{"compound": "HCOOH(ads) → HCOO(ads) + H(ads) on Ru(0001) with 1.3 nm⁻² of preadsorbed 2,3-dimethylbutadiene", "system": "1.59 nm² cell, dmbd: 2,3-dimethylbutadiene", "method": "RPBE//rev-vdW-DF2", "remark": "the clean surface's cell may differ in width", "energy of the transition state less that on the clean surface, both relative to the gas [eV]": -0.02}
{"compound": "the reaction Ir(EtCp)(cod)* → Ir(cod)* + (EtCp)* on Ir(211) precovered with 5.5 H per nm²", "system": "1.82 nm² cell, cod: 1,5-cyclooctadiene", "method": "rev-vdW-DF2", "remark": "this method missed its lab check on clean surfaces' barriers; the barrier may be far too high, as the path may not begin at the reactant's lowest pose; the clean surface was searched harder than the layer; DFT didn't follow the whole path; it binds differently on the clean surface", "energy of the transition state less that on the clean surface, both relative to the gas [eV]": 3.32}